Simulation summary

Crystal  Symmetry  System  Method  Result
tetragonal BaZrGa6  P4/mmm  -  PET-OMat-S (machine-learned potential)  VRH shear modulus G 29.71 GPa; isotropic Young's modulus in the Voigt–Reuss–Hill (VRH) scheme 75.54 GPa; elastic modulus C11 88.82 GPa; elastic modulus C12 46.91 GPa; elastic modulus C13 35.45 GPa; elastic modulus C33 84.11 GPa
SrMg2Bi2  P-3m1  -  PBEsol  VRH shear modulus G 23.55 GPa; isotropic Young's modulus in the Voigt–Reuss–Hill (VRH) scheme 58.12 GPa; elastic modulus C11 69.92 GPa; elastic modulus C12 23.24 GPa; elastic modulus C13 20.44 GPa
triclinic SiO2  P1  -1% biaxial strain in the (001) plane  PBEsol  longest center-to-vertex distance in the Si coordination polyhedron 1.651 Å; relative change in the (001) interplanar spacing 0.924 %
monoclinic Li6SiMoO8  Pm  +3% biaxial strain in the (001) plane  PBE0@PBE  calculated direct gap E_g,dir 5.450 eV